{"compound": "formation of the TaBr2⁺/Cl⁻ ion pair in electron collisions with free TaClBr2 molecules", "method": "CCSD(T)//ωB97X-D3(BJ)", "remark": "not checked against measurements; a ground state's spin is unsure", "thermodynamic threshold (T = 0 K) [eV]": 8.80}
{"compound": "InGaZnO4", "space_group": "P2/m", "system": "Al on Ga's site next to N on O's site, Ga and Zn ordered in rows, charge +2, spin 1/2, on the O site with 2 Ga and 2 Zn at a mean 1.99 Å, about Cs symmetry, nucleus: O with 2 Ga at 1.87 to 2.17 Å and 2 Zn at 1.97 to 2.00 Å, 3.29 Å from the atom with the most spin, mean of 2 alike", "method": "HSE", "isotropic part of the ¹⁷O hyperfine tensor [MHz]": -3.16, "anisotropic part b of the ¹⁷O hyperfine interaction (A∥ = a_iso + 2b) [MHz]": -2.33, "¹⁷O quadrupolar coupling constant CQ [MHz]": -2.57, "asymmetry parameter of the electric-field-gradient (EFG) tensor": 0.88, "Voronoi spin population of the atom [electrons]": 0.012, "PAW-sphere p spin population of the atom [electrons]": 0.011}
{"compound": "alpha-As2Te3", "space_group": "C2/m", "system": "Mg incorporated on the As sublattice, on the 4i site with 6 Te neighbours at a mean 2.88 Å", "method": "DD-RSH-CAM", "remark": "this method missed its lab check", "highest stable charge state [e]": 0.00, "lowest stable defect charge state [e]": -1}
{"compound": "bare (001)-oriented monoclinic WO3 surface", "system": "ordered monolayer of the sulfonic acid C12H26O3S (R-SO3H → RSO3* + H*, R = dodecyl, H* on a surface anion)", "method": "rev-vdW-DF2", "remark": "not checked against measurements; a small difference, which magnifies errors; at one density or more, protons moved, so the layer isn't quite the equation's product", "ΔE per added molecule (1.84 → 3.69 molecules/nm², ΔE < 0 favorable) [eV]": -2.3}
{"compound": "third intermediate in the aqueous cleavage of the Si-N bond of Si(NHSiH3)2(OH)-NHSiH3 (a cluster model of silicon nitride) by HF with H3PO4", "system": "3 further explicit waters, etchant at 1 mol/L, its parts already together, associative path; at this point: adduct", "method": "ωB97M-V/SMD//B3LYP-D4", "Si-N Wiberg bond order (bond to the leaving group)": 0.42, "partial charge on the central Si from IAO population analysis [e]": 1.78, "partial charge on the leaving nitrogen from intrinsic atomic orbital analysis [e]": -0.92, "Wiberg bond order (WBO) of the new silicon–fluorine bond": 0.49}
{"compound": "double-layer HfSe2 with a 180° interlayer rotation and atomic planes stacked AbC CbA from bottom to top", "system": "at +2% biaxial strain, sites lettered from the bottom, anions in capitals", "method": "HSE06-D3(BJ) on r2SCAN+rVV10 geometries", "remark": "not checked against measurements; sensitive to the layer spacing, which this method didn't relax", "stacking energy ΔE_stack relative to the AbC AcB registry [meV per unit cell]": 116.68}
{"compound": "additional copper atom in the amorphous Ga2O3 matrix", "system": "charge +1, Fermi level at mid-gap, mean over cells' lowest sites", "method": "r²SCAN", "remark": "not checked against measurements; a learned potential made the glass; the glass settled further in some cells", "solution energy relative to bulk Cu [eV]": -0.35, "dissolution energy with respect to a free Cu atom [eV]": -4.25}
{"compound": "clean TiN(100)", "system": "reaction [C4H9S]* + HfCl4 → Cl* + [C4H9S]HfCl3 at a full inhibitor layer of butanethiol (bound by BuSH → C4H9S* + ½ H2; 5.6 per nm²), 1.78 nm² cell, gas at 10 Pa", "method": "transition-state theory on rev-vdW-DF2//r2SCAN+rVV10", "remark": "not checked against measurements; from a constrained structure, not a true saddle; in the adsorbed product the ligand only bridges to the surface; other bonds change too; the reference layer relaxed to a lower form; the top may be a constrained point on the way into the layer; with estimated vibrations", "log10(net TOF / s⁻¹) at 150 °C, without competing reactions": -32.5, "log10(net TOF / s⁻¹) at 250 °C, without competing reactions": -26.4, "log10(net TOF / s⁻¹) at 350 °C, without competing reactions": -22.3}
{"compound": "O atom adsorbed on bare InAs(110)", "system": "coverage 0.64 per nm²", "method": "HSE06-D3//r2SCAN+rVV10", "remark": "the same calculation in r2SCAN+rVV10 missed its lab check; a bond of the surface opens", "adsorption energy (negative if bound) [eV]": -3.85, "E(adsorbate/surface) − E(surface) − ½E(O2) [eV]": -1.13}
{"compound": "one Pd adatom on a free-standing one-layer h-BN sheet with a single B vacancy whose 3 rim atoms are O in place of the host atoms", "method": "r2SCAN+rVV10", "remark": "not checked against measurements", "through-plane migration barrier across the sheet from the landing site [eV]": 2.41}
{"compound": "interstitial hydrogen just below the rhodium (111) surface", "system": "1.8 H atoms/nm², most stable site 2.15 to 4.3 Å deep", "method": "rev-vdW-DF2", "height of the hydrogen atom over the uppermost atoms of the pristine surface [Å]": -3.31, "nearest-neighbor H–Rh distance [Å]": 1.90, "atoms-in-molecules (AIM) charge of hydrogen [e]": -0.06}
{"compound": "clean Pt(111) surface", "system": "reaction MoCp2H2 → MoH2(C5H5)* + C5H5* (MoCp2H2 = bis(cyclopentadienyl)dihydridomolybdenum), 1.07 nm² cell, gas at 10 Pa", "method": "transition-state theory on rev-vdW-DF2//r2SCAN+rVV10", "remark": "this method missed its lab check on sticking probabilities; a higher saddle may lie on the way; its electronic state is in doubt; the adsorbed molecule has a nearly broken bond; the path was followed in a higher electronic state", "log10(net TOF / s⁻¹) at 150 °C, without competing reactions": 4.2, "log10(net TOF / s⁻¹) at 250 °C, without competing reactions": 4.0, "log10(net TOF / s⁻¹) at 350 °C, without competing reactions": 3.7, "log10(net TOF / s⁻¹) at 450 °C, without competing reactions": 3.3}
{"compound": "otherwise H-passivated Si(001)-(2×1) surface", "system": "band of the Ge-Si stretch of SiH3 bonded to Ge (2 modes per cell) at the reacting site after the step Si2H6(g) → SiH3* + SiH3* (at neighbouring atoms of two dimers in one row (bare Ge and bare Ge)), 2.4 nm² cell", "method": "GGA-PBEsol", "remark": "the product may have lower forms", "intensity-weighted average harmonic wavenumber [cm⁻¹]": 341}
{"compound": "free-standing ZrO2 slab (parent phase: non-polar orthorhombic Pbcn, orientation: (111), cation layers: 5)", "system": "indexed on a 5.0 × 5.6 × 5.2 Å cell, with 2 H2O taken up on each face per 48 Å² cell", "method": "PBEsol on r2SCAN+rVV10 geometries", "remark": "not checked against measurements", "parent bulk phase energy with the monoclinic (P21/c) bulk set to zero [meV per cation]": 159.5}
{"compound": "amorphous Ga2O3 (a-Ga2O3)", "system": "Ga atom (neighbours O at 1.85, 1.85 and 1.89 Å; nearest metal Ga at 2.82 Å; 1.41 Å from the defect) with the most spin in its sphere at an O vacancy holding one H (charge 0; as H on metal; the missing O was bonded to 3 Ga; nearest metals Ga at 1.4 Å, Ga at 1.8 Å, Ga at 2.6 Å, Ga at 3.4 Å and Ga at 3.5 Å)", "method": "LAK on r2SCAN geometries", "remark": "not checked against measurements; a learned potential made the glass; the isotropic part lacks core polarization; this form is never the stable one in HSE06", "isotropic hyperfine parameter for ⁶⁹Ga [MHz]": 2206, "⁶⁹Ga principal HFCC (smallest in magnitude) [MHz]": 2131, "gallium-69 principal hyperfine parameter A of intermediate magnitude [MHz]": 2137, "largest-magnitude principal value of the ⁶⁹Ga hyperfine tensor [MHz]": 2351}
{"compound": "alpha-Al2O3", "space_group": "R-3c", "system": "vacancy of O next to a vacancy of O, in its lowest form at each charge", "method": "DD-r2SCAN", "remark": "not checked against measurements", "relaxation volume in charge state 0 [Å^3]": -2.0, "dE_f/dε for biaxial strain in the (001) plane, tension positive, q = 0 [meV/%]": 66, "strain sensitivity of the defect formation energy under [100] uniaxial tensile stress, signed minimum over orientations (q = 0) [meV/%]": -2, "highest slope of formation energy vs. tensile strain among defect orientations, uniaxial stress along [100], charge 0 [meV/%]": 44}
{"compound": "amorphous SiBCN with 8% H (modelled as Si28B24N54C8H10)", "system": "one He atom, at one cell's bottleneck, in a ring of 4 Si, 3 B and 7 N atoms, centred 2.01 Å from the nearest atom of the undisturbed glass, closest contact He to N 2.16 Å", "method": "PBE0-D3(BJ) on r2SCAN+rVV10 geometries", "remark": "not checked against measurements; the glass is a bond-switching model", "gas permeation barrier, taken as the maximum insertion energy along the easiest path through the glass with respect to the free gas [eV]": 0.86, "diffusion activation energy ED (maximum along the most favourable pathway through the glass, measured from the most stable site) [eV]": 0.90}
{"compound": "decomposition of surface-bound CH3CCH to CH3CC* and H* on Ru/Si-terminated CsCl-type RuSi (110)", "method": "harmonic transition-state theory on rev-vdW-DF2", "remark": "this method missed its lab check on barriers", "log10 of the forward rate coefficient in s⁻¹ at 200 °C": 5.4, "log10 of the forward rate coefficient in s⁻¹ at 300 °C": 6.9, "log10 of the forward rate coefficient in s⁻¹ at 400 °C": 8.0, "log₁₀(k_−1/s⁻¹), reverse step, per site with θ = 1 for each reacting adsorbate, T = 300 °C": 7.3, "log10 of the reactive uptake coefficient per gas-surface collision at T = 300 °C": 0.0}
{"compound": "cleavage of the Si–N bond in the silicon nitride model cluster Si(NH2)2F-NHSiH3 by aqueous HF2⁻ in the presence of NH4⁺", "system": "3 further explicit waters, etchant at 1 mol/L, its parts already together, associative path", "method": "r2SCAN-D4/SMD//B3LYP-D4", "remark": "this method missed its lab check", "Gibbs free energy of the third intermediate (adduct) relative to the separated reactants at 25 °C [kJ/mol]": -76.6, "ΔG(TS4) vs. separated reactants (H transfer, 25 °C) [kJ/mol]": -31.5, "ΔG of adduct intermediate IM4 with respect to the separate reactants at 25 °C [kJ/mol]": -35.5, "relative Gibbs energy of TS5 (H transfer, 25 °C, separated reactants = 0) [kJ/mol]": -32.4, "relative Gibbs energy of intermediate 5 (adduct, 25 °C, separated reactants = 0) [kJ/mol]": -43.2, "ΔG(isolated reactants → TS6) at 25 °C with the Si-N bond breaking in TS6 [kJ/mol]": -18.7}
{"compound": "(Gd,Ta)-codoped Hf0.5Zr0.5O2 in the non-polar Pbcn phase, with Gd on 3.12% and Ta on 3.12% of cation sites", "system": "stress-free, one quasi-random Hf15Zr15GdTaO64 cell", "method": "r2SCAN+rVV10", "Ta effective coordination number": 5.7, "average bond distance of Ta to its bonded neighbors [Å]": 1.988, "O effective coordination number": 2.9, "average bond distance of O to its bonded neighbors [Å]": 2.086}
{"compound": "the reaction IrCp(CO)* → Ir(CO)* + (Cp)* on Si-terminated IrSi(011) (axes b < a < c)", "method": "optB88-vdW//rev-vdW-DF2", "remark": "this method puts whole depositions too far uphill", "ΔE of reaction with adsorbates at infinite separation [eV]": -0.21}
{"compound": "wurtzite AlN with Lu on 33.3% of the cation sites", "system": "(0001) film at +2% biaxial strain, one quasi-random Al32Lu16N48 cell, single domain", "method": "r2SCAN+rVV10", "clamped-ion piezoelectric constant e33 [C/m2]": -0.35, "internal-strain term of e33 [C/m2]": 3.04, "elastic stiffness coefficient C33, clamped-ion contribution [GPa]": 349}
{"compound": "C2H5OH* on an otherwise adsorbate-free Ta(110) facet", "system": "coverage 0.81 per nm², intact", "method": "r2SCAN+rVV10", "remark": "at best metastable, as a reacted form is lower in r2SCAN+rVV10", "Bader charge on the adsorbate (net, positive for electron loss) [e]": -0.09, "work function change upon adsorption [eV]": -0.90}
{"compound": "gas-phase reaction WF5(NH2) → WF5 + NH2", "method": "a collision-limit estimate on PBE0-D3(BJ)", "remark": "not checked against measurements", "log10(k∞,max/s⁻¹) at 200 °C": -16.6, "log10(k∞,max/s⁻¹) at 300 °C": -10.4, "log10(k∞,max/s⁻¹) at 400 °C": -6.0}